Calculated properties

DFT-PBEsol predicts that Ca2F2Te [P-3m1] has a cell volume per atom of 20.3 Å³ per atom.